Simulation summary

Task: estimate the ωB97M-V//r2SCAN+rVV10 result for Si2H6 adsorbed on Si0.5Ge0.5(100)-(2×1), with one Cl on each dimer atom (coverage 0.82 per nm², intact) (remark: not checked against measurements; one random arrangement of the alloy; at best metastable, as a reacted form is lower in r2SCAN+rVV10).
Answer: adsorption energy (negative if bound) -0.28 eV

Q: What does ωB97M-V//r2SCAN+rVV10 give for LaCp3 adsorbed on hydroxylated α-Al2O3(0001), with 15.3 bridging OH per nm² (non-dissociative adsorption, θ = 0.73 nm⁻²) (remark: not checked against measurements)?
A: The adsorption energy (negative if bound) is -1.33 eV.

Q: What does ωB97M-V//r2SCAN+rVV10 give for SiMe3(NMe2) adsorbed on bare MgO(100) (non-dissociative adsorption, θ = 0.71 nm⁻²) (remark: not checked against measurements)?
A: The adsorption energy (negative if bound) is -0.94 eV.

Q: What does optB88-vdW//rev-vdW-DF2 give for SiH4(ads) on Cl-precovered Ru(0001) with an Cl areal density of 6.9 × 10^14 cm⁻² (cell cross-section 1.02 nm^2) (remark: the same calculation in rev-vdW-DF2 missed its lab check on clean surfaces; it may split as it lands)?
A: The adsorption energy E_ads (negative = bound) is -0.90 eV.